First-principles data

| Crystal | Symmetry | Method | Result |
|---|---|---|---|
| HgReO$_{4}$ | P-1 | HSE06 | calculated direct gap E$_{g}$^dir 3.41 eV; calculated energy gap including spin-orbit interaction 3.29 eV |
| Pt$_{2}$Ga$_{2}$O$_{7}$ | P2/m | HSE06 | calculated direct gap E$_{g}$^dir 2.26 eV |
| SF4 | Fdd2 | HSE06 | calculated direct gap E$_{g}$^dir 6.44 eV |
| InGeSe | R-3m | HSE06+D3 | calculated direct gap E$_{g}$^dir 0.78 eV; calculated energy gap including spin-orbit interaction 0.76 eV; ρ$_{calc}$ 5.61 g/cm^3; energy above the convex hull of competing phases 13 meV/atom |